Calculated properties

With DFT (r2SCAN), we obtain for the (001) facet of TiV3 [P4/nmm] a γ_surf of 1.64 J/m2.